r²SCAN predicts that Ba1 Rh2 Zn3 (#191) has a volume per atom of 18.9 Å3/atom.
r²SCAN gives Ni3 Si1 Y1 (#99) an Y 4d contribution to N(EF) in states per eV per Y atom of 0.52, a Ni 3d contribution to N(EF) in states per eV per Ni atom of 0.65 and a Si 3p contribution to N(EF) in states per eV per Si atom of 0.46.